| crystal | symmetry | system | method | result | lab value |
|---|---|---|---|---|---|
| tetragonal Mn4Pd4Pt5 | No. 87 | - | DFT-r2SCAN | electric field gradient Vzz at Mn -1.66 ×10²¹ V/m²; manganese electric field gradient (EFG) asymmetry parameter 0.13; magnitude of the Mn quadrupole coupling constant 13.2 MHz; highest NQR transition frequency for Mn 3.96 MHz; electric field gradient Vzz at Pd 2.47 ×10²¹ V/m²; palladium electric field gradient (EFG) asymmetry parameter 0.86 | - |
| tetragonal UAu2Al2 | No. 129 | - | DFT-r2SCAN | maximum spin moment within an atomic sphere 2.67 μ_B | - |
| monoclinic Ca4Pd2Cu | No. 8 | - | DFT-r2SCAN | calcium 3d density of states at the Fermi energy per eV per calcium atom 0.31; palladium 4d density of states at the Fermi energy per eV per palladium atom 0.062; copper 3d density of states at the Fermi energy per eV per copper atom 0.033 | - |
| monoclinic YAlSe3 | No. 6 | - | r2SCAN+rVV10 | volume per atom 27 A^3/atom | - |
| tetragonal BaRhZn2Ge | No. 123 | - | DFT-r2SCAN | absorptive part of the interband relative permittivity at 0.5 eV 5.6; absorptive part of the interband relative permittivity at 0.75 eV 9.3; absorptive part of the interband relative permittivity at 1 eV 11; absorptive part of the interband relative permittivity at 1.25 eV 13; absorptive part of the interband relative permittivity at 1.5 eV 15; absorptive part of the interband relative permittivity at 2 eV 14 | - |
| monoclinic Cu3Sc2(SeO3)6 | No. 14 | - | r2SCAN+U | volume per atom 14 A^3/atom | - |
| monoclinic Nb5Ru6Ga | No. 12 | - | DFT-r2SCAN | avg. Bader vol. (Nb) 13.0 Å3; avg. Bader vol. (Ru) 17.9 Å3; avg. Bader vol. (Ga) 12.1 Å3 | - |
| rhombohedral Mn3Sn2S2 | No. 166 | - | DFT-r2SCAN | volume per atom 19 A^3/atom | - |
| rhombohedral CaLaY2 | No. 166 | - | DFT-r2SCAN | N(EF) 1.31 per eV per atom | - |
| RhCu6Au2 | P6/mmm | - | DFT-r2SCAN | calculated energy gap 0.0 eV | - |
| Sc10Ge3As3 | P-62m | - | DFT-r2SCAN | R(450 nm) 44 %; R(550 nm) 42 %; R(633 nm) 45 %; R(650 nm) 46 % | - |
| orthorhombic lithium iron orthosilicate (Li2FeSiO4) | No. 31 | - | r2SCAN+U | effective hole mass parallel to b 11 m₀ | - |
| La2CoGa7 | P-4m2 | - | DFT-r2SCAN | La 5d orbital occupancy per atom 2.2; occupied La 5d band centre relative to EF -2.68 eV; La 4f orbital occupancy per atom 0.2; occupied La 4f band centre relative to EF -1.65 eV; Co 3d orbital occupancy per atom 7.7; occupied Co 3d band centre relative to EF -2.59 eV | - |
| AgTeSe | P1 | - | r2SCAN+rVV10 | E_form 0.0 eV/atom | - |
| AgCu3F9 | P21/m | - | DFT-r2SCAN | volume dependence of the magnetic moment, ∂ln m/∂ln V -0.19; bulk modulus B 70.7 GPa | - |
| rhombohedral Sn2TeSe2 | No. 166 | - | DFT-HSE06 | calculated band gap with SOC 0.00 eV | - |
| monoclinic FrLa(CO3)2 | No. 15 | - | r2SCAN shifted to the HSE06 gap | photon energy at which the direct absorption coefficient reaches 1 μm⁻¹ 6.28 eV; calculated absorption threshold measured from the band-gap energy 0.27 eV; photon energy at which the direct absorption coefficient reaches 10 μm⁻¹ 6.76 eV; α_dir(589 nm) 0.00 per μm; ideal PCE at 0.5 μm absorber thickness (direct transitions only) 0.0 % | - |
| hexagonal Ta3GeC2 | No. 194 | - | DFT-r2SCAN | absorptive part of the interband relative permittivity at 3 eV 11; absorptive part of the interband relative permittivity at 5 eV 10 | - |
| orthorhombic Mn2HfWO8 | No. 65 | - | r2SCAN+U shifted to the HSE06 gap | index of refraction for a-polarized light (589 nm) 2.36; refractive index along the b axis at 589 nm 2.16; refractive index along the c axis at 589 nm 2.50 | - |
| SrCuIrO5 | C2/c | - | DFT-r2SCAN | magnetic moment per atom 0.0 Bohr magnetons per atom | - |
| tetragonal Y5Mg4Ga | No. 123 | - | DFT-r2SCAN | modulus of elasticity in shear 29.2 GPa; elastic modulus 72.8 GPa; Poisson ratio 0.25; crystallographic density Dx 3.82 g/cm^3; bulk modulus B 48.1 GPa; elastic anisotropy index Aᵁ 2.3 | - |
| monoclinic Sr2PdZnN | No. 11 | - | DFT-r2SCAN | wavelength of the dip in reflectivity 620 nm; reflectivity at the bottom of the spectral dip 34 % | - |
| orthorhombic TaNiPt | No. 40 | - | DFT-r2SCAN | E_form -0.6 eV/atom | - |
| monoclinic CuMnBr4 | No. 3 | - | r2SCAN+U+rVV10 | volume per atom 25 A^3/atom | - |
| monoclinic Y3AgSn3 | No. 12 | 119Sn Mössbauer effect | DFT-r2SCAN | average Mössbauer isomer shift (IS) referenced to CaSnO3 or SnO2 1.82 mm/s | - |
| monoclinic RbKCdBr4 | No. 11 | - | r2SCAN+rVV10 | volume per atom 35 A^3/atom | - |
| Mg2SnO4 | P4122 | - | DFT-r2SCAN | modulus of elasticity in shear 75.1 GPa; elastic modulus 192 GPa; Poisson ratio 0.28; crystallographic density Dx 4.76 g/cm^3; bulk modulus B 147 GPa; elastic anisotropy index Aᵁ 0.48 | Mg2SnO4 (Fd-3m): density 4.74 g/cm³ |
| hexagonal CrTa3Se6 | No. 182 | - | DFT-r2SCAN | avg. Bader vol. (Cr) 11.2 Å3; avg. Bader vol. (Ta) 14.6 Å3; avg. Bader vol. (Se) 24.6 Å3 | - |
| monoclinic MnP4O12 | No. 14 | - | r2SCAN+U | calculated smallest valence-to-conduction band separation at the same k-point 1.57 eV | - |
| tetragonal La3MgPd12 | No. 123 | - | DFT-r2SCAN | avg. Bader vol. (La) 18.0 Å3; avg. Bader vol. (Mg) 5.6 Å3; avg. Bader vol. (Pd) 18.7 Å3 | - |
| orthorhombic YSc2O4 | No. 63 | - | DFT-r2SCAN | wavelength of the dip in reflectivity 460 nm; reflectivity at the bottom of the spectral dip 4 % | - |
| VSb3(PO4)4 | Pm | - | r2SCAN+U | volume per atom 13 A^3/atom | - |